Calculated properties

formula  space group  case  method  remark  result
LaPtIn  P-62m  Pb substituting for In, 11.1% Pb  r2SCAN  -  average DOS within approximately ±0.4 eV of the Fermi level 0.584 states/eV per atom
WNbO4  P-6m2  neutral O vacancy (next to 3 W), 24-atom cell  optB88-vdW  doubtful  average DOS within approximately ±0.4 eV of the Fermi level 0.339 states/eV per atom
B20 NiSi  P213  Ga substituting for Si, 1 in 16  PBE  doubtful: the average over energy may be far from the value at the Fermi level itself, and can even change the other way  average DOS within approximately ±0.4 eV of the Fermi level 0.366 states/eV per atom
monoclinic AlIn3Ga2Te4S4  Pm, No. 6  -  r2SCAN  -  average DOS within approximately ±0.4 eV of the Fermi level 0.142 states/eV per atom
tetragonal Sr2VTaO6  P4/mmm, No. 123  -  PBE  -  average DOS within approximately ±0.4 eV of the Fermi level 0.223 states/eV per atom; spin polarisation in the vicinity of the Fermi level 71.95 %; maximum spin magnetic moment on a single atom 1.685 Bohr magnetons
orthorhombic HfWTi2O8  Cmm2, No. 35  -  optB88-vdW  -  average DOS within approximately ±0.4 eV of the Fermi level 0.410 states/eV per atom; spin polarisation in the vicinity of the Fermi level 29.02 %; maximum spin magnetic moment on a single atom 0.563 Bohr magnetons
rhombohedral Pt4BiSb7  R3, No. 146  -  r2SCAN  -  average DOS within approximately ±0.4 eV of the Fermi level 0.166 states/eV per atom; ΔH_mix relative to PtBi2 (Pa-3) and PtSb2 (Pa-3) 6.788 meV per atom
cubic Co3NiSi8  Pm-3m, No. 221  -  revPBE  -  average DOS within approximately ±0.4 eV of the Fermi level 0.268 states/eV per atom